Calculated properties

At the DFT-r2SCAN level, CaNi5Sb3 (Cmcm) shows a states at Fermi level with spin-orbit coupling of 0.51 per eV per atom.

According to DFT-r2SCAN, CoPt5P (P4/mmm) has a states at Fermi level with spin-orbit coupling of 0.43 per eV per atom and a cohesive energy with spin-orbit coupling of 5.09 eV/atom.